DFT results

Crystal & Symmetry & Method & Result \\
\hline
RuAuAl2 & Cmmm & r2SCAN & electrons per atom (filled shells, Ru 4d) 7.7; band centre from the Fermi level (filled shells, Ru 4d) -2.62 eV; electrons per atom (filled shells, Au 5d) 9.5; band centre from the Fermi level (filled shells, Au 5d) -6.56 eV; electrons per atom (filled shells, Al 3p) 2.2; band centre from the Fermi level (filled shells, Al 3p) -4.93 eV \\
Ti6FeCo & Amm2 & r2SCAN & electrons per atom (filled shells, Ti 3d) 2.9; band centre from the Fermi level (filled shells, Ti 3d) -1.51 eV; electrons per atom (filled shells, Fe 3d) 6.9; band centre from the Fermi level (filled shells, Fe 3d) -2.09 eV; electrons per atom (filled shells, Co 3d) 7.9; band centre from the Fermi level (filled shells, Co 3d) -2.41 eV \\